According to PBEsol, RuCu4 (space group R-3m) has a volume of 12 Å³/atom. At the PET-OMat-S (machine-learned potential) level, Hg2Ge2Bi3As (space group C2) shows a volume of 33 Å³/atom.